{"formula": "Ra2LaMoO6", "sg": "Fm-3m", "xc": "r2SCAN-L", "average DOS within approximately ±0.2 eV of the Fermi level [states/eV per atom]": 0.438}
{"formula": "RhCu2Al2", "sg": "Cm", "xc": "PBEsol", "average DOS within approximately ±0.2 eV of the Fermi level [states/eV per atom]": 0.321, "G_H [GPa]": 59.54, "Young's modulus E in the Hill approximation [GPa]": 159.1, "direction-averaged ω_p [eV]": 5.057, "ρ × λ (directional average) [10⁻¹⁶ Ω m²]": 12.42, "Poisson's ratio (Hill)": 0.336}